Calculated properties

LaPtIn<sub>2</sub> [Cmcm] by DFT-r2SCAN => colour CIELAB (L*) 76, colour CIELAB (a*) 2, colour CIELAB (b*) 9, colour CIELAB (C*) 9
Hf3NiRhAuAl3 [P-6] by DFT-r2SCAN => interband ε2 (0.5 eV) 11, interband ε2 (0.75 eV) 21, interband ε2 (1 eV) 36, interband ε2 (1.25 eV) 39, interband ε2 (1.5 eV) 29, interband ε2 (2 eV) 24
PaNF [R-3m] by DFT-r2SCAN => hole mass (in the ab plane) 7.2 m_e, hole mass (along c) 6.1 m_e
CaPd<sub>2</sub>Ga<sub>3</sub> [P6/mmm] by DFT-r2SCAN => formation energy -0.68 eV per atom
Ti<sub>2</sub>O<sub>2</sub>F<sub>3</sub> [Cc] by r2SCAN+U shifted to the HSE06 gap => refractive index at long wavelengths 2.06, electronic permittivity 4.26, refractive index at 589 nm 2.39, birefringence at long wavelengths 0.251, birefringence at 589 nm 0.871, onset of direct absorption at 1 per μm 1.76 eV
K2MgU3O11 [R-3c] by DFT-r2SCAN => quadrupole coupling size (Mg) 1.62 MHz, highest NQR line (Mg) 0.486 MHz, field gradient Vzz (U) -59.0 ×10²¹ V/m², field gradient's asymmetry (U) 0.73
Ce<sub>4</sub>Rh<sub>12</sub>Si [Im-3m] by DFT-r2SCAN => electrons per atom (filled shells, Si 3p) 2.6, band centre from the Fermi level (filled shells, Si 3p) -4.31 eV
PaCm<sub>4</sub>O<sub>10</sub> [I4/mmm] by DFT-HSE06 => calculated band gap 0.00 eV
Rb<sub>3</sub>PaU<sub>2</sub>As<sub>6</sub> [C2/m] by DFT-HSE06 => calculated least direct gap 1.42 eV
perovskite-type rubidium niobate [Amm2] by DFT-r2SCAN => calculated least direct gap 3.67 eV
Mg2ZrIr3 [Cmmm] by DFT-r2SCAN => mean Bader charge (Mg) 1.62 e, mean Bader charge (Zr) 1.78 e, mean Bader charge (Ir) -1.67 e
Cs2MnH6 [P63mc] by DFT-r2SCAN => magnetisation 0.21 T